Calculated properties

transition-state theory on rev-vdW-DF2//r2SCAN+rVV10 run on hydroxylated monoclinic HfO2(-111), with 2.3 terminal OH and 2.3 bridging OH per nm², reaction O-H* + HfCl4 → O-HfCl3* + HCl at a full inhibitor layer of aniline (bound by aniline + OH* → C6H6N* + H2O; 4.6 per nm²), less one molecule per cell,, 1.31 nm² cell, gas at 10 Pa (remark: not checked against measurements; with estimated vibrations) finished: log10 of the net turnover frequency in s⁻¹ at 150 °C, neglecting competing reactions = -8.2, log10 of the net turnover frequency in s⁻¹ at 250 °C, neglecting competing reactions = -6.9, log10 of the net turnover frequency in s⁻¹ at 350 °C, neglecting competing reactions = -6.0